Calculated properties

monoclinic hafnia, Ti dopant on a Hf site complexed with a C dopant on an O site (Ti_Hf–C_O), defect charge +2, O site with CN = 3, C1 point symmetry
functional: RPBE at r2SCAN's lattice
mean distance from C to 2 O neighbours (for the defect's C): 1.492 Å